B3 Ga1 N3 P1 (R3m, #160)
functional: GFN1-xTB (tight binding)
hole conductivity effective mass (directional harmonic mean): 0.406 m_e
Hill shear modulus: 127.5 GPa
Young's modulus (Voigt–Reuss–Hill average): 316.7 GPa
c11: 351.3 GPa
c12: 116.6 GPa